DFT results

MACE-MPA-0 (machine-learned potential) predicts that TiHfGaAl (Pmmm) has a ΔHf of -0.41 eV atom⁻¹.
WC predicts that ScGa3Al2 (P-3m1) has an atomic volume of 17.2 A^3/atom.
PET-OMat-S (machine-learned potential) gives Cu4AgAl5 (P4/mmm) a lowest q = 0 optical phonon frequency ν_opt (minus sign if imaginary) of 35.35 cm⁻¹.
rVV10 predicts that ScGeTe3 (P-31m) has an elastic tensor component C33 of 33.32 GPa, an elastic tensor component C44 of 10.46 GPa and a polycrystalline Poisson's ratio ν (Hill average) of 0.261.
PBEsol+DMFT gives W3Pt6Co2Cu (Cmmm) a largest paramagnetic-state d-shell local moment at long times of 1.795 μB and a largest instantaneous d-shell moment m_inst of 1.947 μB.
HSE predicts that LaScGa2 (P4/mmm) has a ΔHf of -0.64 eV atom⁻¹.
r²SCAN+SOC predicts that PtTe2 (Pnnm) has an electronic density of states near the Fermi level (within about 0.2 eV) of 0.647 states/eV per atom.
SevenNet-0 (machine-learned potential) predicts that TaNbRu4Ni2 (I4/mmm) (remark: without LO-TO splitting) has a top zone-centre optical mode of 242 cm⁻¹.